Calculations on a neutral Fe vacancy in ZrFeGa5 in P4/mmm (28-atom cell) with r2SCAN yield an average outward movement of the atoms coordinating the defect site of -0.034 Å and a largest atomic shift in the host crystal of 0.040 Å.
Calculations on SrPd3P in C2/m with HSE06 yield an electronic density of states near the Fermi level (within about 0.4 eV) of 0.335 states/eV per atom.
Calculations on Sc4FeCo3(100) surface in I4/mmm (d_slab = 6.5 Å) with HISS yield a net spin moment of 0.4 μB/atom.
Calculations on Li_Ga (site 1 of 2) in hexagonal Ga2S3 (1/12 substitution) with r2SCAN yield an energy of substitution of 0.4 eV.